HSE06 with spin–orbit coupling predicts that holes in cubic Sn6SiO8 in F-43m, cubic has a 600 K Seebeck coefficient when doped to 1e+18 carriers per cubic centimeter of 743 μV/K, a 600 K Seebeck coefficient when doped to 1e+19 carriers per cubic centimeter of 545 μV/K, a 600 K Seebeck coefficient when doped to 1e+20 carriers per cubic centimeter of 346 μV/K and a 600 K Seebeck coefficient when doped to 1e+21 carriers per cubic centimeter of 146 μV/K.

r2SCAN gives orthorhombic ordered Mg0.25Zn0.75O in Pmn21, orthorhombic an elastic stiffness constant C44 of 41.5 GPa, an elastic stiffness constant C55 of 41.7 GPa and an elastic stiffness constant C66 of 42.4 GPa.